Calculated properties

Within GFN1-xTB (tight binding), WSSe in P3m1 (+0.75% uniaxial strain along [11-20]) is found to have a me* of 0.57 mₑ.
Within SevenNet-0 (machine-learned potential), tetragonal LiAlTi2O6 (lithium aluminum titanium oxide) in P4/mmm is found to have a wavenumber of the lowest-lying optical phonon at the Brillouin zone centre (negative if imaginary) of -317.2 cm⁻¹.
Within optB86b-vdW, hexagonal Ba2CsI2P in P-6m2 (sheared by +3.38% between the [0001] and [11-20] axes) is found to have a calculated electronic band gap of 1.06 eV.
Within PBEsol, cubic intermetallic LiCuIn2 in F-43m (remark: doubtful) is found to have a ⟨vF⟩ of 11.12 10⁵ m/s.
LuYAl2O6 in P4/mmm was studied in LDA, where its calculated electronic band gap equals 2.84 eV.
Within PBEsol, cubic Cs2MoNaF6 (cesium molybdenum sodium fluoride) in Fm-3m is found to have a largest on-site spin moment of 2.510 μB.
Within PET-OMat-S+D3(BJ) (machine-learned potential), monoclinic Al2AsP in Pm (+1.6% strain applied along the [010] axis) is found to have a strain energy per atom of 1.923 meV atom⁻¹ and a uniaxial stress (+ tensile, − compressive) of 1.769 GPa.
Within PBE, rhombohedral zinc germanium dinitride in R3m (+1.6% biaxial strain parallel to (0001)) is found to have a wavenumber of the lowest-lying optical phonon at the Brillouin zone centre (negative if imaginary) of 120.3 cm⁻¹.